DFT results

Within r2SCAN+rVV10, TlPbTe2Cl2 (P4mm) is found to have a net moment of 0.00 μB per atom.
Br2INaSn (Cc) was studied in r2SCAN+rVV10, where its net moment equals 0.00 μB per atom.
Within vdW-DF3-opt2, I2SeTeTh (C2/m) is found to have a net moment of 0.00 μB per atom.
NbNiTe5 (Cmcm) was studied in r2SCAN+rVV10, where its net moment equals 0.00 μB per atom.
Ag2S (Pca21) was studied in r²SCAN, where its net moment equals 0.00 μB per atom.
H4HfMg (P4/mmm) was studied in rev-vdW-DF2, where its net moment equals 0.00 μB per atom.
Al2Pt3Sr (P6/mmm) was studied in GGA-PBEsol, where its net moment equals 0.00 μB per atom.
GaYZn (P-3m1) was studied in r²SCAN, where its net moment equals 0.00 μB per atom.
AsSiTi (P4/nmm) was studied in rev-vdW-DF2, where its net moment equals 0.00 μB per atom.
BaNa2P2 (I4/mmm) was studied in r2SCAN+rVV10, where its net moment equals 0.00 μB per atom.
CaZr2CF4 (P-3m1) was studied in r2SCAN+rVV10, where its net moment equals 0.00 μB per atom.
Ge3Ni5Sr2 (R-3m) was studied in DFT-LDA, where its net moment equals 0.00 μB per atom.
Cu2GaMg (Fm-3m) was studied in GGA-PBE, where its net moment equals 0.00 μB per atom.
Within r2SCAN+rVV10, BiCuHgS3 (R3m) is found to have a net moment of 0.00 μB per atom.
Within r²SCAN, AgSeS (P2/m) is found to have a net moment of 0.00 μB per atom.
AuGaS2 (R-3m) was studied in r2SCAN+rVV10, where its net moment equals 0.00 μB per atom.
Within r2SCAN+rVV10, IPtTe (Pmmn) is found to have a net moment of 0.00 μB per atom.
GeIrSc (Pnma) was studied in r²SCAN, where its net moment equals 0.00 μB per atom.
Within r²SCAN, BaCaCuGa (Amm2) is found to have a net moment of 0.00 μB per atom.
Within vdW-DF3-opt2, CaSnS2 (P4/mmm) is found to have a net moment of 0.00 μB per atom.
Ruddlesden-Popper Ba2SnO4 (I4/mmm) was studied in HSE, where its net moment equals 0.00 μB per atom.
Within r²SCAN, Zr2TiGeO8 (Cmmm) is found to have a net moment of 0.00 μB per atom.
BaPtS2 (P4/mbm) was studied in r2SCAN+rVV10, where its net moment equals 0.00 μB per atom.
Within HSE, chalcopyrite CaGeN2 is found to have a net moment of 0.00 μB per atom.